DFT results

Within rev-vdW-DF2, *MoO2I2 → *MoOI2 + *O on C2H5*-precovered Mo(110), 3.6 C2H5* nm⁻² (A = 1.12 nm²) (remark: this method missed its lab check on clean surfaces' barriers; the layer rearranges into a higher form than its reference, and a lower one may exist) is found to have a forward activation barrier from the adsorbed reactant of 0.62 eV, an Ea,app (from the gas-phase reactant) of -4.49 eV and a coverage-induced shift of the transition-state energy from its clean-surface value, both relative to the gas phase of 1.37 eV.
Within optB88-vdW//rev-vdW-DF2, the reaction Sc(MeCp)* → Sc* + (MeCp)* on Sc/Si-terminated ScSi(010) (axes c < a < b) (remark: the same calculation in rev-vdW-DF2 missed its lab check; the saddle has no imaginary mode on a rigid slab; DFT didn't follow the whole path) is found to have a forward activation barrier from the adsorbed reactant of 1.00 eV.
the reaction Ru(cod)(CO)3* → Ru(cod)(CO)2* + CO* on Ru(0001) precovered with 10.1 H per nm² (1.59 nm² cell, cod: 1,5-cyclooctadiene) was studied in r²SCAN+rVV10//rev-vdW-DF2 (remark: the same calculation in rev-vdW-DF2 missed its lab check on clean surfaces' barriers; a bond is so stretched that an adsorbate may be little more than its pieces; a ligand is bound by another atom than usual; the search may have missed a lower arrangement of the layer), where its forward activation barrier from the adsorbed reactant equals 0.07 eV.
the reaction AlCl2I* → AlCl2* + I* on Al-terminated D023-ZrAl3(110) was studied in rev-vdW-DF2 (remark: this method missed its lab check; the saddle is mainly another motion than the bond's breaking), where its forward activation barrier from the adsorbed reactant equals 0.03 eV and its Ea,app (from the gas-phase reactant) equals -2.34 eV.